When the reaction H(surface) + HBr(g) → Br(surface) + H2(g) on Si(111), with one H on each top Si atom, after replacing 0.9 H per nm² by Br (1.15 nm² cell) is calculated with rev-vdW-DF2//r2SCAN+rVV10 (remark: r2SCAN+rVV10 missed its lab check on metals), the average reaction energy from zero to this coverage is -0.96 eV.